Simulation summary

DD-RSH-CAM predicts that a vanadium-for-Zn substitution in cubic ordered ZnSe$_{0.25}$S$_{0.75}$ (P$\bar{4}$3m) (alloy with an ordered atomic arrangement) (remark: this method missed its lab check on levels) has a zero-phonon transition energy for electron capture by the q = +1 defect of 1.88 eV, a Franck–Condon relaxation energy on electron trapping by the +1 charge state of 0.51 eV, a mean phonon energy ħω for electron capture at q = +1 of 36 meV, a Huang–Rhys factor S (lower bound, electron capture, q = +1) of 14.1, a classical barrier for electron capture by multiphonon emission at a center of charge +1 of 0.93 eV and an emission peak energy for radiative electron capture in charge state +1 of 1.37 eV.
r2SCAN with HSE06 band edges predicts that the Ni$_\text{Al}$ defect in MgAl$_{2}$O$_{4}$ spinel (Fd$\bar{3}$m) (remark: this method missed its lab check on levels) has a zero-phonon transition energy for electron capture by the q = 0 defect of 4.09 eV, a Franck–Condon relaxation energy on electron trapping by the 0 charge state of 1.34 eV, a mean phonon energy ħω for electron capture at q = 0 of 79 meV, a Huang–Rhys factor S (lower bound, electron capture, q = 0) of 16.9, a classical barrier for electron capture by multiphonon emission at a center of charge 0 of 1.41 eV and a spectral width of the emission at T = 300 K (e⁻ capture, initial q = 0) of 0.80 eV.